When Pd<sub>3</sub>Bi<sub>2</sub>O<sub>2</sub> (R-3m) is calculated with DFT (PBEsol), the density of states within about 0.2 eV of the Fermi level is 0.558 states/eV per atom. When PtNiCu<sub>2</sub> (R3m) is calculated with MACE-MPA-0 (machine-learned potential), the volume is 13 Å³ per atom.